Computed values

Compound	Case	Theory	Remark	Result
interstitial silicon just below the ruthenium (10-11) surface	Si: 1.5 at./nm², strongest-binding site 2.15–4.3 Å deep	r²SCAN+rVV10 on rescaled rev-vdW-DF2 geometries	the same calculation in rev-vdW-DF2 missed its lab check on pure metals; metastable, as a structure with a displaced host atom lies over 1 eV lower	absorption energy (Si taken from solid Si, negative if exothermic) 4.28 eV; energy referenced to silicon adsorbed on the surface 6.23 eV
subsurface interstitial H under the ferromagnetic Co(0001) surface	2.1 H atoms/nm², most stable site 2.15 to 4.3 Å deep	RPBE on rescaled rev-vdW-DF2 geometries	-	reaction energy ΔE for 1/2 H₂(g) → absorbed H (ΔE < 0 exothermic) 0.26 eV
interstitial hydrogen just below the palladium (100) surface	H: 1.6 at./nm², strongest-binding site 2.15–4.3 Å deep	rev-vdW-DF2	-	reaction energy ΔE for 1/2 H₂(g) → absorbed H (ΔE < 0 exothermic) -0.03 eV
interstitially dissolved Cl in the subsurface region of RuAl(110) terminated by Al and Ru	Cl: 1.3 at./nm², strongest-binding site 2.15–4.3 Å deep	r²SCAN+rVV10 on rescaled rev-vdW-DF2 geometries	the same calculation in rev-vdW-DF2 missed its lab check on pure metals; the slab may have a lower magnetic state; metastable, as a structure with a displaced host atom lies lower	ΔE_abs(Cl) vs. HCl(g) − ½ H₂(g) (< 0 exothermic) 5.02 eV; energy referenced to chlorine adsorbed on the surface 6.55 eV